First-principles data

| compound | symmetry | system | theory | dNN(Cr–Te) at q = +2 [angstrom] | dNN(Cr–Te) at q = +1 [angstrom] |
|---|---|---|---|---|---|
| rhombohedral Sb2Te3 | R-3m | interstitial Cr | HSE06 hybrid DFT | 2.83 | 2.88 |